r2SCAN on r2SCAN+rVV10 geometries predicts that an S atom (bonded to H and C, and to Hf of the surface; donating an H bond to O) of intact adsorbed MeSH on surface-hydroxylated m-HfO₂(-111) (2.3 OH_t and 2.3 OH_br per nm²) (coverage = 0.76/nm2) has a S Bader charge (ground state) of -0.18 e, a Bader atomic charge q(S) in the core-hole final state, hole charge counted of -0.13 e and an adsorbate's uptake of Bader electrons in response to core ionisation (overstates the charge transfer) of 0.22.